Calculated properties

crystal, symmetry, system, theory, remark, result
TlCdBr3, "Pnma, No. 62", -, HSE06 hybrid DFT, -, theoretical Eg^dir 3.858 eV
YInSe3, "R3c, No. 161", "(11-20) slab, 3.5 Å film", r2SCAN meta-GGA, -, E_vac − E_CBM 3.7 eV
Pb2Zr3O8, "C2/m, No. 12", -, GGA-PBEsol, -, formation energy -2.7 eV atom⁻¹
IrCuAl2, "Cmme, No. 67", "Si_Al (12-fold site), 1 in 24", GGA-PBEsol, -, substitution energy E_sub 0.7 eV
Ca2C2At, "C2/c, No. 15", -, r2SCAN meta-GGA, -, a 15.26 angstrom; b 4.308 angstrom; c 7.272 angstrom; density ρ 4.459 g/cm³; average distance from each atom to its closest neighbor 2.165 angstrom; interaxial angle β in the conventional cell 101.8 deg
Ti3Sn, "Pm-3m, No. 221", "Sc_Ti, 1 in 24", HSE06 hybrid DFT, -, density of electronic states g(E) within roughly 0.4 eV on either side of the Fermi level 0.898 states/eV per atom
LaY3Au2, "P4/mmm, No. 123", -, MACE-MPA-0 (machine-learned potential), -, modulus of rigidity (Hill average) 26.12 GPa; E_VRH 67.09 GPa; second-order elastic constant C11 94.02 GPa; second-order elastic constant C12 36.55 GPa; second-order elastic constant C13 35.06 GPa; second-order elastic constant C33 69.73 GPa
Sc2FePt, Fm-3m, "neutral Fe vacancy, 32-atom cell", v2-sregTM, doubtful, cell spin magnetic moment 3.227 μB